Computed values

Task: estimate the r²SCAN result for TlCuZrS3 (space group Cmcm, orthorhombic).
Answer: atomic volume 22 A^3/atom

Q: What does r²SCAN give for NbGa2 (space group Pnma, orthorhombic)?
A: The B0 is 143 GPa.